Crystal, Space group, System, Functional, Remark, Result, observed
GaO, Immm, "biaxial ε_∥ = +1.5%, (001) plane", DFT-r2SCAN, -, "energy relative to the unstrained cell 4.926 meV/atom; mean in-plane stress, positive in tension 3.858 GPa", -
InGa3PSb3, P3m1, -, DFT-HSE06, -, computed band gap 0.00 eV, -
AsHfPTi, P6₃mc, -, PET-OMat-S (machine-learned potential), -, bulk modulus 130 GPa, -
AlCo₃Ti₂, R-3m, -, DFT-r2SCAN, without LO-TO splitting, highest zone-center phonon 516 cm⁻¹, -
Al₂InO₆Y, R-3, -, DFT-PBEsol, -, elastic constant C33 245.7 GPa; elastic constant C44 51.11 GPa; Poisson's ratio (Hill average) 0.285; longitudinal speed of sound in a polycrystal 7.280 km/s; transverse speed of sound in a polycrystal 3.990 km/s; elastic Debye temperature 576.6 K, -
AlGaS₄Sr, P4/nbm, -, DFT-HSE06, -, volume 23.9 Å³ per atom, -
Cl₆HfHg, R-3, +1.5% [0001] uniaxial strain, PET-OMat-S (machine-learned potential), -, "energy relative to the unstrained cell 0.575 meV/atom; uniaxial stress, positive in tension 0.447 GPa", -
GaCl, Cmcm, -0.8% uniaxial strain along [001], optB88-vdW, -, computed band gap 0.23 eV, -
Ga₄N₂PSb, Pm, -, DFT-PBEsol, doubtful: it relaxed to a cell whose proportions differ from the given one's by over 8%, density of states within about 0.2 eV of the Fermi level 0.159 states/eV per atom; shear modulus (Hill average) 48.86 GPa; Young's modulus (Hill average) 125.8 GPa; Poisson's ratio (Hill average) 0.287; longitudinal speed of sound in a polycrystal 5.292 km/s; transverse speed of sound in a polycrystal 2.893 km/s, -
Ir₂Si, Fm-3m, -, DFT-PBEsol, -, phonon-limited resistivity at 300 K 7.3 μΩ cm, -
Ca2S3O3, C2, -, BEEF-vdW, -, volume 18.2 Å³ per atom, -
AlNiPtTi, F-43m, -, PET-OMat-S (machine-learned potential), without LO-TO splitting, highest zone-center phonon 289 cm⁻¹, -
HgSe₂Te₂Zn₃, Cm, -, DFT-PBEsol, -, lowest optical phonon at the zone centre (negative if imaginary) 26.22 cm⁻¹, -
Sr2ScSbO6, C2/m, -, PBE0-1/3, -, shear modulus (Hill average) 82.23 GPa; Young's modulus (Hill average) 211.8 GPa; Poisson's ratio (Hill average) 0.288; longitudinal speed of sound in a polycrystal 6.978 km/s; transverse speed of sound in a polycrystal 3.810 km/s; elastic Debye temperature 540.3 K, -
stannite Cu₂GeSe₄Zn, I-42m, -, DFT-HSE06, -, computed band gap 0.91 eV, Cu2GeSe4Zn (tetragonal): band gap 1.63 eV
GeSTl₂, I-42d, -, DFT-PBEsol, -, volume 29.8 Å³ per atom, -